Computed values

r2SCAN run on cubic AlZn15Ir16Os16Ta16 (I-43m, no. 217) finished: density ρ = 17.55 g/cm^3, decomposition energy (negative if stable) = 13 meV per atom, cohesive energy Ec = 6.67 eV atom⁻¹, density of states at the Fermi level = 0.26 per eV per atom
HSE06 run on tetragonal BaC2 finished: theoretical smallest direct band-gap energy Eg,dir = 3.47 eV
HSE06 run on In2Al3P5 (Cmc21) finished: theoretical electronic band gap = 2.46 eV
r2SCAN run on Y2NiRu (Fm-3m) finished: elastic shear modulus = 49 GPa, elastic modulus = 126 GPa
r2SCAN run on trigonal ZnCu2Pt6 (P-31m, no. 162), (0001)-oriented surface finished: WF = 5.52 eV
RPBE run on hexagonal InNbTaC (P63/mmc, no. 194), (0001)-oriented surface, slab: large finished: H adsorption energy (RPBE) = 0.12 eV, O adsorption energy (RPBE) = 0.32 eV, DFT-RPBE ΔΔE_ads(H − O) = -0.20 eV
r2SCAN run on tetragonal WGe2 (I4/mmm, no. 139) finished: formation energy per atom = 0.13 eV atom⁻¹
r2SCAN run on orthorhombic Sn6PdPr2 (Cmmm, no. 65), (111)-oriented surface finished: E_surf = 0.87 J m⁻²
r2SCAN+U+rVV10 run on monoclinic Al13Cu12SiO27F (Pm, no. 6) finished: bulk modulus = 136 GPa
G0W0@r2SCAN (with r2SCAN's spin-orbit coupling added) run on tetragonal ordered Mg0.25Cd0.25Zn0.5Se (I-42m, no. 121) finished: theoretical minimum direct band gap (G0W0+SOC) = 2.70 eV, smallest vertical gap minus band gap by single-shot GW including spin-orbit effects = 0.00 eV
r2SCAN+rVV10 run on trigonal Ga2La3Se7 (P3, no. 143) finished: volume per atom = 26.2 Å³ per atom
r2SCAN run on Y3BiN2 (I4/mmm) finished: magnetic moment per atom = 0.00 μB/atom
r2SCAN run on monoclinic Ti20Sc4N13 (C2/m, no. 12) finished: theoretical electronic band gap = 0.00 eV
r2SCAN run on cubic Al3Ir4Si (Im-3m, no. 229) finished: largest atomic magnetic moment = 0.28 Bohr magnetons, magnetisation μ0M = 0.13 T, magnitude of the spin polarisation P at the Fermi energy = 66 %, magnetic energy difference ΔE = E_other − EFM (lowest-energy other order) = 7 meV per magnetic atom
r2SCAN run on B2 CoFe (Pm-3m, no. 221) finished: current spin polarisation (positive for majority spin) = 81 %, smallest unscreened plasma frequency for any polarisation direction = 7.20 eV, largest principal value of the plasma frequency tensor = 7.20 eV, resistivity scaling figure of merit ρ0 × λ = 9.6 10⁻¹⁶ Ω m², ρλ figure of merit along the optimum axis = 9.6 10⁻¹⁶ Ω m², ρλ figure of merit along the least favorable axis = 9.6 10⁻¹⁶ Ω m²
HSE06 run on monoclinic Zn2Cu3SbO6 (C2/m, no. 12) finished: volume per atom = 12.1 Å³ per atom
r2SCAN run on trigonal Al4Hg3Li6SiS14 (P3, no. 143), (21-30)-oriented surface finished: E_surf = 0.44 J m⁻²
r2SCAN run on tetragonal VIrTiO6 (P-421m, no. 113) finished: largest atomic magnetic moment = 0.84 Bohr magnetons, magnetisation μ0M = 0.00 T, magnetic energy difference ΔE = E_other − EFM (lowest-energy other order) = -8 meV per magnetic atom
r2SCAN+rVV10 run on CsSe3S3 (C2/c) finished: magnetic moment per atom = 0.00 μB/atom
r2SCAN run on Hf5SnN8 (C2/m) finished: magnetic moment per atom = 0.00 μB/atom
r2SCAN run on Fe3CoCu2 (Pmma) finished: formation energy per atom = -0.02 eV atom⁻¹
r2SCAN run on Pt5Si9 (P63/mmc) finished: weighted surface energy γ̄ (Wulff shape) = 1.04 J m⁻², percentage of total facet area from the dominant form in the equilibrium morphology = 51 %, ECS flatness = 1.07, Wulff shape elongation = 1, sphericity (Wulff construction) = 0.91, formation energy E_f of 5 nm NPs = -0.333 eV atom⁻¹
r2SCAN run on cubic Ni10MoB3 (Fm-3m, no. 225), (100)-oriented surface, non-spin-polarized finished: E_surf = 2.59 J m⁻²
r2SCAN+rVV10 run on SrLaBiTe (F-43m) finished: density ρ = 6.32 g/cm^3, decomposition energy (negative if stable) = 67 meV per atom, cohesive energy Ec = 4.41 eV atom⁻¹